DFT results

Sr$_{2}$ZnSb$_{2}$ (space group Ibam, #72), tellurium replacing antimony (Te$_{Sb}$), 1 in every 12 substituted; HSE06; theoretical widest gap near the Fermi level: 0.425 eV; theoretical gap between filled and empty levels: 0.000 eV
(110) IrNi$_{3}$ surface (space group P4/mmm, #123), thickness t = 7.3 Å; r2SCAN; density of states within about 0.2 eV of the Fermi level: 1.157 states/eV per atom; spin polarisation near the Fermi level: -54.52 %; largest spin moment on one atom: 1.065 μB
ZrTi$_{5}$Pt$_{4}$Ni$_{2}$ (space group Pm, #6); HSE06; density of states within about 0.4 eV of the Fermi level: 0.515 states/eV per atom
NaTl3Cu4Te2O12 (space group C2/m), Zn substituting for Tl (site 2 of 2), 1 in 6; PBEsol (remark: not the ground state); net spin moment of the cell: 7 μB; largest spin moment on one atom: 0.552 μB
Nb$_{2}$V$_{3}$Al (space group P6$_{3}$/mmc, #194); r²SCAN+rVV10; volume: 15.1 Å³ per atom
Ti$_{2}$Nb$_{3}$Ru$_{5}$, (100) slab, ~13 Å slab cut parallel to {211} of the cubic parent structure, with Co occupying the outermost Ru sites; HSE06; density of states within about 0.2 eV of the Fermi level: 0.407 states/eV per atom
(110) CdSn$_{3}$Se$_{4}$ surface (space group P4/mmm, #123), thickness t = 11.8 Å; PBEsol; surface energy: 0.22 J/m²
Sc$_{2}$AuAg$_{3}$ (space group P4mm, #99), indium replacing gold (In$_{Au}$), 1 in every 4 substituted; r2SCAN (remark: doubtful); substitution energy: 0.86 eV
YAuAgAl (space group F-43m), (110) surface, 4.8 Å film; PBEsol; surface energy: 1.11 J/m²
(101) HfAgGe$_{2}$ surface (space group P4/nmm, #129), thickness t = 10.7 Å; HSE06; theoretical band gap: 0.00 eV
(001) Cu$_{2}$ZrS$_{3}$ surface (space group C2/m, #12), thickness t = 12.8 Å; SevenNet-l3i5 (machine-learned potential); surface energy: 0.35 J/m²
La$_{2}$CoCuO$_{6}$ (space group R$\bar{3}$, #148), neutral cobalt-on-copper antisite defect (Co$_{Cu}$), 40-atom host supercell; HSEsol (remark: doubtful); net spin moment of the cell: 8 μB; largest spin moment on one atom: 1.949 μB
Mn$_{4}$Pd$_{5}$Ag (space group P4/mmm, #123), iron replacing manganese (Fe$_{Mn}$) (next to 1 Ag, 5 Mn and 8 Pd), 12.5% Fe doping; PBEsol (remark: not the ground state); density of states within about 0.4 eV of the Fermi level: 0.538 states/eV per atom; spin polarisation near the Fermi level: -44.73 %; net spin moment of the cell: 34.6 μB; largest spin moment on one atom: 3.969 μB
PtAu$_{2}$Zn (space group P4/mmm, #123); r2SCAN; density of states within about 0.4 eV of the Fermi level: 0.177 states/eV per atom
VGeSb (space group P4/nmm, #129); HSEsol; density of states within about 0.2 eV of the Fermi level: 0.164 states/eV per atom
K2GeF6 (space group Fm-3m), (111) surface, 14.2 Å film; TM; ionization potential: 8.18 eV
RhCoNiAl$_{3}$ (space group P3m1, #156); LDA; net magnetic moment: 0.00 μB per atom
Ba$_{2}$Mg$_{4}$In$_{3}$Ga (space group P$\bar{4}$m2, #115), neutral magnesium vacancy (V$_{Mg}$) (site 2 of 3), 30-atom host supercell; r2SCAN; mean outward shift of the defect site's first shell of neighbours: -0.891 Å; largest shift of a host atom: 0.893 Å
(11$\bar{2}$0) BaMnPtO$_{6}$ surface (space group P312, #149), thickness t = 7.7 Å; PBEsol; largest spin moment on one atom: 2.274 μB
LaOAt (space group P4/nmm), sheet, 2 layers; LAK; theoretical band gap: 3.56 eV
calcium dioxide, (001) slab, roughly 14 angstroms thick; LDA; electron affinity: 2.47 eV
BiGaSnTe (space group R3m, #160); r²SCAN+D3(BJ); lattice constant a: 4.296 Å; lattice constant c: 25.55 Å
Hf$_{4}$CuSi (space group P4/mcc, #124), zirconium replacing hafnium (Zr$_{Hf}$), 1 in every 16 substituted; PBEsol; substitution energy: -0.05 eV
BaY2S3 (space group P-3m1), (10-10) surface, 13.8 Å film; HSE06; density of states within about 0.2 eV of the Fermi level: 0.343 states/eV per atom
(010) Ti$_{2}$VSi$_{3}$ surface (space group Amm2, #38), thickness t = 3.7 Å; r2SCAN; theoretical band gap: 0.00 eV
TaW3 (space group P4/mmm); r²SCAN+D3(BJ)+SOC; density of states within about 0.4 eV of the Fermi level: 0.364 states/eV per atom
Hf2S (space group P63/mmc), Au substituting for Hf, 1 in 16; vdW-DF-C09; density of states within about 0.4 eV of the Fermi level: 0.460 states/eV per atom
(001) Au$_{6}$Ag$_{5}$Ge surface (space group Immm, #71), thickness t = 18.3 Å; PBEsol; work function: 4.73 eV
(010) Au$_{4}$Cu$_{2}$Zn$_{3}$ surface (space group C2/m, #12), thickness t = 7.6 Å; HSE06 (remark: doubtful: it includes the strain energy of another functional's geometry); surface energy: 1.15 J/m²
BaCa (space group P4/nmm), (100) surface, 9.3 Å film; PBEsol; surface energy: 0.44 J/m²
HfCoSi (space group Pnma); HSE06; density of states within about 0.4 eV of the Fermi level: 0.488 states/eV per atom
Fe$_{5}$Co$_{3}$B$_{8}$ (space group Cm, #8), palladium replacing cobalt (Pd$_{Co}$) (site 1 of 2), 1 in every 6 substituted; r2SCAN (remark: doubtful); lattice constant a: 10.94 Å; lattice constant b: 5.908 Å; lattice constant c: 4.015 Å; mean distance from the doped site to its 7 nearest neighbours: 2.249 Å; change in volume per atom: 3.103 %